Calculated properties

| Formula | Case | Theory | Remark | log10 of the forward rate coefficient in s⁻¹ at 200 °C | log10 of the forward rate coefficient in s⁻¹ at 300 °C | log10 of the forward rate coefficient in s⁻¹ at 400 °C |
|---|---|---|---|---|---|---|
| reaction Co(Me-amd)2* → Co(CH3NC(CH3)NCH2)(Me-amd)* + H* on Co/Si-terminated CoSi(100) precovered with 5.1 CH3 per nm² | 1.56 nm² cell, Me-amd: N,N'-dimethylacetamidinate | harmonic transition-state theory on RPBE//rev-vdW-DF2 | may be too fast, as any rise to the separated fragments isn't counted; the reactant is unbound in this method, so this means little | -1.1 | 1.3 | 3.0 |